Simulation summary

Formula  Symmetry  Case  Method  Density of states within about 0.4 eV of the Fermi energy [states/eV per atom]
Hf2Ta5C7  R-3m  B substituting for C (site 4 of 4), 14.3% B  r²SCAN-L  0.277
Y4SiSe3  #139  V_Si×, 32-atom cell  LDA  0.421